Simulation summary

compound, case, functional, result
[WO2(C2O4)(OH)2]²⁻ dissolved in water, "distorted octahedral, singlet, ligand bound by 2 carboxyl O; ligand, in any protonation state: oxalate", ωB97M-V/SMD//B3LYP-D4 with no outer waters, W-O(carboxyl) bond order (Wiberg) 0.29; W–O(oxo) Wiberg bond order 1.60; W-OH bond order (Wiberg) 0.71
[WO3(C2H4NO2)(OH)]²⁻ dissolved in water, "distorted octahedral, singlet, ligand bound by 1 amine N and 1 carboxyl O; ligand, in any protonation state: glycinate", ωB97M-V/SMD//B3LYP-D4 with no outer waters, W-O(carboxyl) bond order (Wiberg) 0.28; W–N(amine) Wiberg bond index 0.26; min. Wiberg BO for W–O(oxo) 1.36; maximum tungsten–oxo bond order (Wiberg) 1.44; W-OH bond order (Wiberg) 0.51